Calculations on YAu8 (I4/mmm, No. 139) with r²SCAN yield a solar-weighted absorptance of a planar surface of 29 %, a plasmonic figure of merit −ε′/ε″ at 633 nm of 1.42, an optical reflectance for 633 nm light of 76 % and a visible light transmission (VLT) at 10 nm film thickness of 44 %.
Calculations on Li2CoH4 (I4/mmm) with anisotropic Eliashberg theory in PBEsol yield a superconducting transition temperature from anisotropic Eliashberg theory of 0.0 K.